Calculated properties

Calculations on hexagonal ordered MoTe1.5Se0.5 in No. 194 with r²SCAN+rVV10 yield a formation energy of -0.41 eV/atom. Calculations on tetragonal SrLa2Y9Zn2S10 in No. 129 with r²SCAN yield a formation energy of -1.97 eV/atom.